{"compound": "CO on Si-terminated t-WSi₂(112)", "system": "1.24 nm² cell", "method": "optB88-vdW//rev-vdW-DF2", "remark": "not checked against measurements; at best metastable in rev-vdW-DF2; a forced packing, past saturation", "mean adsorption energy per adsorbate (negative if bound) (12.9 per nm²) [eV]": -0.31}
{"compound": "single Sr atom on free-standing graphene with a three-atom vacancy", "method": "rev-vdW-DF2 on r2SCAN+rVV10 geometries", "remark": "the same calculation in r2SCAN+rVV10 missed its lab check; the saddle is unconfirmed", "energy relative to the free atom (at the transition state for passing through) [eV]": -1.23, "energy relative to an adatom on the pristine sheet (at the transition state for passing through) [eV]": -0.29}
{"compound": "CrB-type nickel monoboride", "method": "DFT-PBEsol", "remark": "not checked against measurements", "Fermi surface area summed over both spins [Å⁻²]": 28.3, "mean Fermi velocity [×10⁵ m/s]": 5.44, "density of states at the Fermi level [states/(eV atom)]": 0.272}
{"compound": "amorphous Al₂O₃ with a surface fluorine density of 7.2 nm⁻²", "system": "C atom (bonded to H, 2 C and N; one of 2 alike) of intact adsorbed SiH3(NiPr2), coverage 0.90 per nm²", "method": "r2SCAN ΔSCF on r2SCAN+rVV10 geometries", "remark": "not checked against measurements; one small patch, and a learned potential made the glass; the surface is metastable, as it has a lower form; a bond of the surface opens", "core-level C 1s binding-energy shift (relative to C bonded to H, N and 2 C in gaseous SiH3(NiPr2)) [eV]": 0.95, "initial-state part of the C 1s shift (relative to C bonded to H, N and 2 C in gaseous SiH3(NiPr2)) [eV]": 1.79, "final-state (screening) part of the C 1s shift (relative to C bonded to H, N and 2 C in gaseous SiH3(NiPr2)) [eV]": -0.84}
{"compound": "am-Ga₂O₃", "system": "O atom (bonded to 3 Ga; 1.51 Å from the defect) at an O vacancy (charge +2; the missing O was bonded to 3 Ga; nearest metals Ga at 1.9 Å, Ga at 2.0 Å, Ga at 2.1 Å, Ga at 2.7 Å and Ga at 2.9 Å)", "method": "DFT-r2SCAN", "remark": "such values missed their lab check; a learned potential made the glass", "quadrupole coupling C_Q of ¹⁷O [MHz]": 5.35, "field-gradient asymmetry η": 0.42}
{"compound": "In-Ga-Zn oxide (amorphous, 3:1:2 metal atomic ratio)", "system": "O atom (neighbours Ga at 1.87 Å (which has 4 O), In at 2.17 Å (5 O), In at 2.21 Å (6 O); 2.96 Å from the defect) at an O vacancy (charge 0; the missing O was bonded to 1 In, 1 Ga and 2 Zn; nearest metals Ga at 1.7 Å, Zn at 1.8 Å, Zn at 1.9 Å, In at 2.6 Å and Ga at 3.3 Å), 1 eV broadening, energy scale calibrated to ZnO's measured peak", "method": "r2SCAN with a full core hole", "remark": "not checked against measurements; a learned potential made the glass", "peak cross-section of the O K-edge absorption (1st of 2 peaks) [Mb]": 0.91, "peak cross-section of the O K-edge absorption (2nd of 2 peaks) [Mb]": 0.91}
{"compound": "pristine RuAl(110)", "system": "F atom (bonded to Ta; F-Ta 1.88 Å) of intact adsorbed TaF5, coverage 1.00 per nm²", "method": "r2SCAN ΔSCF on r2SCAN+rVV10 geometries", "remark": "its lab check passed, but had no case like this; a charge-transfer final state, so the main line may lie higher", "core-level F 1s binding energy (from the Fermi level, calibrated to one measured line) [eV]": 684.01}
{"compound": "NbGa₃", "space_group": "I4/mmm, tetragonal", "system": "r2SCAN structure", "method": "DFT-r2SCAN", "ballistic conductance per area (across the (001) plane) [×10¹⁵ S/m²]": 0.147, "ballistic conductance per area (across the (100) plane) [×10¹⁵ S/m²]": 0.127, "ballistic conductance per area (across the (110) plane) [×10¹⁵ S/m²]": 0.126, "ballistic conductance per area (across the (101) plane) [×10¹⁵ S/m²]": 0.136, "ballistic conductance per area (across the (111) plane) [×10¹⁵ S/m²]": 0.131}
{"compound": "amorphous In-Ga oxide (In:Ga = 1:1)", "system": "O atom (bonded to 1 In and 2 Ga; 3.11 Å from the defect) at an O vacancy (charge 0; the missing O was bonded to 1 In and 3 Ga; nearest metals In at 1.5 Å, Ga at 1.6 Å, Ga at 2.7 Å, Ga at 2.7 Å and Ga at 3.1 Å)", "method": "HSE06 on r2SCAN geometries", "remark": "such values missed their lab check; a learned potential made the glass; includes a lasting rearrangement of the glass", "quadrupole coupling C_Q of ¹⁷O [MHz]": 4.49}
{"compound": "zinc-blende gallium arsenide", "system": "Sb substituting for Ga, charge +2", "method": "DFT-r2SCAN", "remark": "such values missed their lab check; one k-point can split like atoms by about 0.3 eV", "initial-state As 3d binding-energy shift from the perfect crystal (mean over 4 atoms 2.6 Å from the defect's centre) [eV]": 1.12}
{"compound": "bare W(110) slab", "system": "reaction Mo(cht)(CO)3 → Mo(cht)(CO)2* + CO* (Mo(cht)(CO)3 = tricarbonyl(cycloheptatriene)molybdenum) at a full inhibitor layer of 3-hexyne (bound by hexyne → C6H9* + ½ H2; 3.4 per nm²), 1.48 nm² cell", "method": "optB88-vdW//r2SCAN+rVV10", "remark": "not checked against measurements; a product has no bond to the surface, and might desorb", "reaction energy (from the separated reactants to the adsorbed products) [eV]": 0.97}
{"compound": "Cu in place of one Si atom 0.6 Å below the Si-terminated hexagonal MoSi2(10-11) surface", "method": "rev-vdW-DF2", "height of Cu above the clean surface's top atoms [Å]": -0.45, "displacement of Cu from the lattice site [Å]": 0.17, "distance from Cu to the nearest Si [Å]": 2.43, "distance from Cu to the nearest Mo [Å]": 2.68, "Bader charge of Cu [e]": -0.12, "largest displacement of a host atom [Å]": 0.21}
{"compound": "gas-phase oxidative addition CoCp(CO) + CH3CH2I → Co(C2H5)CpI(CO)", "method": "ωB97X-D3(BJ)", "activation entropy at 298 K and 1 bar (from separated reactants, triplet path) [J/(mol K)]": -167.8, "zero-point contribution to the activation enthalpy (from separated reactants, triplet path) [kJ/mol]": -5.4}
{"compound": "P at the (11-21)[1-100] symmetric tilt grain boundary in hcp Ru", "system": "substituting for Ru 0.7 Å from the boundary plane, one solute atom per 0.84 nm²", "method": "DFT-r2SCAN", "remark": "this method missed its lab check", "segregation energy from a substitutional site in bulk Ru (negative if bound) [eV]": -1.17}
{"compound": "MoO2I adsorbed on Mo(110) precovered with 8.9 C per nm²", "system": "1.12 nm² cell", "method": "r2SCAN+rVV10//rev-vdW-DF2", "remark": "the same calculation in rev-vdW-DF2 missed its lab check on clean surfaces; the surface itself rearranges; the layer rearranges into a higher form than its reference, and a lower one may exist; the layer has a lower arrangement that the search missed; may include a further rebuilding of the surface", "adsorption energy (negative if bound) [eV]": -6.39}
{"compound": "2×1-reconstructed clean Si(001)", "system": "reaction SnH4(g) → SnH3* + H* (dissociative adsorption) at neighbouring atoms of two dimers in one row (bare Si and bare Si), 2.36 nm² cell", "method": "transition-state theory on r2SCAN+rVV10", "remark": "this method missed its lab check on barriers; a barrierless path may exist; a state with two lone dangling bonds may have a lower, spin-polarized form", "log10 of the rate constant of crossing the barrier in s⁻¹ (from the adsorbed state, 400 °C)": 11.3, "log10 of the rate constant of crossing the barrier in s⁻¹ (from the adsorbed state, 600 °C)": 11.5, "log10 of the rate constant of crossing the barrier in s⁻¹ (from the adsorbed state, 800 °C)": 11.6, "log10 of the rate constant of crossing the barrier in s⁻¹ (from the adsorbed state, 1000 °C)": 11.6}